amorphous WO3 network, reaction W-O + H2O → W-OH + H-O of one molecule with one W-O bond, at one 1.69 Å bond picked as typical, with the attacked W bonded to 5 O, and the leaving O to 1 W by r²SCAN+rVV10 (remark: not checked against measurements; a learned potential made the glass; its cells are open ones, with large voids; the search is unsure in glasses with a metal) → energy of the molecular precursor state relative to the gas-phase molecule plus the empty glass -0.73 eV
hydrogenated amorphous silicon carbide (SiC:H) with 42% H (modelled as Si40C44H60), reaction Si-CH3 + HBr → Si-Br + CH4 of one molecule with one Si-CH3 bond, at one 1.89 Å bond picked for a low product, with the attacked Si bonded to 4 C, and the leaving C to 3 H and 1 Si at angles of 104°, 109° and 122° to the bond by PBE0-D3(BJ) on r²SCAN+rVV10 geometries (remark: not checked against measurements; the glass is a bond-switching model) → energy of the molecular precursor state relative to the gas-phase molecule plus the empty glass -0.37 eV
borosilicate glass with four B to 15 Si (modelled as Si30B8O72), reaction Si-O + NH3 → Si-NH2 + H-O of one molecule with one Si-O bond, at one 1.61 Å bond picked as typical, with the attacked Si bonded to 4 O, and the leaving O to 2 Si at an angle of 148° to the bond by r²SCAN on r²SCAN+rVV10 geometries (remark: not checked against measurements; the glass is a bond-switching model) → energy of the molecular precursor state relative to the gas-phase molecule plus the empty glass -0.24 eV
amorphous GeO2 network, reaction Ge-O + HCl → Ge-Cl + H-O of one molecule with one Ge-O bond, at one 1.74 Å bond picked as typical, with the attacked Ge bonded to 4 O, and the leaving O to 2 Ge at an angle of 126° to the bond by r²SCAN on r²SCAN+rVV10 geometries (remark: not checked against measurements; a learned potential made the glass) → energy of the molecular precursor state relative to the gas-phase molecule plus the empty glass 0.08 eV
amorphous GeSe2 network, reaction Ge-Se + NH3 → Ge-NH2 + H-Se of one molecule with one Ge-Se bond, at one 2.4 Å bond picked for a low transition state, with the attacked Ge bonded to 4 Se, and the leaving Se to 2 Ge at an angle of 79° to the bond by r²SCAN on r²SCAN+rVV10 geometries (remark: not checked against measurements; a learned potential made the glass) → energy of the molecular precursor state relative to the gas-phase molecule plus the empty glass -0.31 eV
silicon-rich a-SiN:H ([H] = 13 at.%, cell composition Si52N56H16), reaction Si-Si + NH3 → Si-NH2 + H-Si of one molecule with one Si-Si bond, at one 2.6 Å bond picked for a low transition state, with the attacked Si bonded to 2 N and 2 Si, and the leaving Si to 1 N and 3 Si at angles of 109°, 112° and 126° to the bond by PBE0-D3(BJ) on r²SCAN+rVV10 geometries (remark: not checked against measurements; the glass is a bond-switching model) → energy of the molecular precursor state relative to the gas-phase molecule plus the empty glass -0.66 eV
porous OSG low-k dielectric (SiCOH) with Si:CH3 = 3:2 (represented by Si27C18O45H54), reaction Si-CH3 + H2S → Si-SH + CH4 of one molecule with one Si-CH3 bond, at one 1.84 Å bond picked for a low transition state, with the attacked Si bonded to 3 O and 1 C, and the leaving C to 3 H and 1 Si at angles of 111°, 111° and 112° to the bond by r²SCAN+rVV10 (remark: not checked against measurements; the glass is a bond-switching model) → energy of the molecular precursor state relative to the gas-phase molecule plus the empty glass -0.33 eV
amorphous CaMgSi2O6, reaction Ca-O + NH3 → Ca-NH2 + H-O of one molecule with one Ca-O bond, at one 2.41 Å bond picked as typical, with the attacked Ca bonded to 7 O, and the leaving O to 1 Si and 3 Ca at angles of 98°, 101° and 161° to the bond by r²SCAN+rVV10 (remark: not checked against measurements; a learned potential made the glass; other bonds change too; the search is unsure in glasses with a metal; includes a lasting rearrangement of the glass) → energy of the molecular precursor state relative to the gas-phase molecule plus the empty glass -0.06 eV
amorphous TeO2 network, reaction Te-O + NH3 → Te-NH2 + H-O of one molecule with one Te-O bond, at one 2.03 Å bond picked as typical, with the attacked Te bonded to 4 O, and the leaving O to 2 Te at an angle of 123° to the bond by rev-vdW-DF2 on r²SCAN+rVV10 geometries (remark: not checked against measurements; a learned potential made the glass; other bonds change too) → energy of the molecular precursor state relative to the gas-phase molecule plus the empty glass -0.21 eV
amorphous SiOₓ with x = 1.75 (modelled as Si40O70), reaction Si-O + HBr → Si-Br + H-O of one molecule with one Si-O bond, at one 1.63 Å bond picked as typical, with the attacked Si bonded to 3 O and 1 Si, and the leaving O to 2 Si at an angle of 147° to the bond by PBE0-D3(BJ) on r²SCAN+rVV10 geometries (remark: not checked against measurements; the glass is a bond-switching model) → energy of the molecular precursor state relative to the gas-phase molecule plus the empty glass 0.79 eV
amorphous MgSiO3 network, reaction Mg-O + H2 → Mg-H + H-O of one molecule with one Mg-O bond, at one 1.99 Å bond picked as typical, with the attacked Mg bonded to 5 O, and the leaving O to 1 Si and 2 Mg at angles of 121° and 145° to the bond by r²SCAN on r²SCAN+rVV10 geometries (remark: not checked against measurements; a learned potential made the glass; the search is unsure in glasses with a metal) → energy of the molecular precursor state relative to the gas-phase molecule plus the empty glass 0.32 eV
amorphous InGaZnO4 network, reaction In-O + H2 → In-H + H-O of one molecule with one In-O bond, at one 2.2 Å bond picked for a low transition state, with the attacked In bonded to 5 O, and the leaving O to 2 Zn and 2 In at angles of 103°, 104° and 105° to the bond by r²SCAN on r²SCAN+rVV10 geometries (remark: not checked against measurements; a learned potential made the glass; other bonds change too; the search is unsure in glasses with a metal; includes a lasting rearrangement of the glass) → energy of the molecular precursor state relative to the gas-phase molecule plus the empty glass 1.06 eV
amorphous La2Si2O7 network, reaction Si-O + HBr → Si-Br + H-O of one molecule with one Si-O bond, at one 1.66 Å bond picked as typical, with the attacked Si bonded to 4 O, and the leaving O to 2 Si at an angle of 118° to the bond by r²SCAN on r²SCAN+rVV10 geometries (remark: not checked against measurements; a learned potential made the glass; other bonds change too; the search is unsure in glasses with a metal) → energy of the molecular precursor state relative to the gas-phase molecule plus the empty glass 2.31 eV
amorphous GeSe network, reaction Ge-Se + HCl → Ge-Cl + H-Se of one molecule with one Ge-Se bond, at one 2.55 Å bond picked for a low transition state, with the attacked Ge bonded to 2 Se, and the leaving Se to 2 Ge at an angle of 107° to the bond by r²SCAN on r²SCAN+rVV10 geometries (remark: not checked against measurements; a learned potential made the glass) → energy of the molecular precursor state relative to the gas-phase molecule plus the empty glass 0.34 eV
organosilicate glass (SiCOH) with one methyl group to three Si (modelled as Si30C10O55H30), reaction Si-O + H2S → Si-SH + H-O of one molecule with one Si-O bond, at one 1.6 Å bond picked as typical, with the attacked Si bonded to 4 O, and the leaving O to 2 Si at an angle of 145° to the bond by r²SCAN on r²SCAN+rVV10 geometries (remark: not checked against measurements; the glass is a bond-switching model) → energy of the molecular precursor state relative to the gas-phase molecule plus the empty glass -0.08 eV
amorphous Al3O3N network, reaction Al-N + H2 → Al-H + H-N of one molecule with one Al-N bond, at one 2.04 Å bond picked for a low transition state, with the attacked Al bonded to 1 O and 3 N, and the leaving N to 4 Al at angles of 107°, 110° and 112° to the bond by r²SCAN on r²SCAN+rVV10 geometries (remark: not checked against measurements; a learned potential made the glass; the search is unsure in glasses with a metal) → energy of the molecular precursor state relative to the gas-phase molecule plus the empty glass 0.79 eV
hydrogenated amorphous silicon, with 10% H (modelled as H12Si108), reaction Si-H + NH3 → Si-NH2 + H2 of one molecule with one Si-H bond, at one 1.5 Å bond picked as typical, with the attacked Si bonded to H at 1.50, Si at 2.30, Si at 2.32 and Si at 2.32 Å, and the leaving H to 1 Si by PBE0-D3(BJ) on r²SCAN+rVV10 geometries (remark: not checked against measurements; a learned potential made the glass; other bonds change too; some cells of the glass have a lower form) → energy of the molecular precursor state relative to the gas-phase molecule plus the empty glass -0.57 eV
hydrogenated amorphous silicon carbonitride (SiCN:H) with 21% H (modelled as Si46N32C26H28), reaction Si-N + H2 → Si-H + H-N of one molecule with one Si-N bond, at one 1.84 Å bond picked for a low product, with the attacked Si bonded to 1 N and 3 C, and the leaving N to 3 Si at angles of 84° and 132° to the bond by r²SCAN+rVV10 (remark: not checked against measurements; the glass is a bond-switching model; this glass's gap and easiest reactions may be those of defects) → energy of the molecular precursor state relative to the gas-phase molecule plus the empty glass -0.08 eV